- pristine (100)-oriented Si0.5Ge0.5 surface with p(2×2)-ordered asymmetric dimers, one impact of a neutral 50 eV Ar atom, incident along the normal, aimed at a point 0.1 Å from the highest Si atom, on a line that passes 0.10 Å from Si 0.9 Å below the top and 1.97 Å from Ge 3.1 Å below the top, slab at 0 K: r2SCAN molecular dynamics (remark: the slab is thin for this impact; one trajectory, not a mean) Ar projectile depth at deepest penetration (from the topmost host atom, positive downward) 0.35 Å